First-principles data

compound; method; remark; activation energy along the proposed path, from the adsorbed reactant [eV]
decomposition of chemisorbed or physisorbed HCO to surface-bound CO and H on Hf/N-terminated HfN(100); r2SCAN+rVV10//rev-vdW-DF2; "the same calculation in rev-vdW-DF2 missed its lab check; no saddle was found on the path"; 0.88